Within rev-vdW-DF2, HF adspecies on the Si termination of NiSi$_2$(111) is found to have a F–H bond distance in the adsorbate of 0.95 angstrom.